Calculations on interstitial O atom in the vicinity of the a-HfO₂/a-In₃GaZn₂O₈ interface (5.4 Å deep in the amorphous In₃GaZn₂O₈ measured from interface #2, number of bonds: 2 to O for charge +2 e, 2 to In and 1 to Zn for charge -2 e) with HISS (remark: one site in one model; includes a wider rearrangement of the stack; the defect moves or rebonds away from this site; not converged with the cell's size; its depth differs with its charge; the same calculation in HSE06 missed its lab check) yield an E(0/-2) − EV, with EV of amorphous In₃GaZn₂O₈ of 1.73 eV.
With TASK, we obtain for interstitial O atom in the vicinity of the a-Al₂O₃/a-In₃GaZn₂O₈ interface (a-In₃GaZn₂O₈, 6.2 Å from interface 2, neighbours 1 In + 2 O at q = +2, 2 In + 1 Zn at q = -2) (remark: one site in one model; a metastable level in HSE06; the glass itself may hold the carrier; the same calculation in HSE06 missed its lab check) an E(+1/0) − EV, with EV of amorphous In₃GaZn₂O₈ of 0.02 eV.